Computed values

LaAu₂ZnAl₂ (C2/m); HISS; near-Fermi-level density of states (DOS, window half-width ≈ 0.4 eV): 0.375 states/eV per atom
Zn₃SiGe₂C₃S₃ (P31m); DFT (PBEsol); CBM effective mass: 0.34 m_0
NbCo₄Al₅ (P4/mmm), (1 1 0) surface plane, slab thickness = 6.0 Å; DFT (PBEsol); workfunction: 4.72 eV
HgSb₂, (110)-cut slab, thickness ≈ 10 Å, P substituted for the outermost Sb; r2SCAN meta-GGA; workfunction: 4.83 eV
ScAuSn, (10-10)-cut slab, slab thickness of about 8 Å, surface indexed in the ordered cell; DFT-LDA; workfunction: 4.81 eV
ZnO (F-43m), Fe replacing Zn, sublattice concentration 1/16; WC (remark: doubtful: it includes the strain energy of another functional's geometry); substitutional energy: 1.28 eV
Ni₂AlP (P2₁/c), (0 1 0) surface plane, slab thickness = 8.2 Å; HISS (remark: doubtful: it includes the strain energy of another functional's geometry); specific surface energy: 1.64 J/m²
CoPt₂Si₃ (P2₁/m); HSE06 hybrid DFT; computed VBM–CBM gap: 0.00 eV
V₂Pd₃ (Cmcm), (0 0 1) surface plane, slab thickness = 4.3 Å; r2SCAN meta-GGA; near-Fermi-level density of states (DOS, window half-width ≈ 0.2 eV): 1.110 states/eV per atom
Ga₃Al₄P₂As₅ (I-4m2), neutral Ga vacancy (next to 2 As and 2 P), 28-atom supercell, elemental reference states; PET-OMAD-S+D3(BJ) (machine-learned potential); E_form: 3.88 eV
MgPbSSe (P-6m2), neutral Pb-on-Se antisite defect, 32-atom supercell, elemental reference states; optB88-vdW (remark: doubtful: it includes the strain energy of another functional's geometry); E_form: 3.62 eV
BaPtBi (P-6m2), neutral Pt-on-Bi antisite defect, 24-atom supercell, elemental reference states; HSE06 hybrid DFT (remark: doubtful: it includes the strain energy of another functional's geometry); E_form: 1.32 eV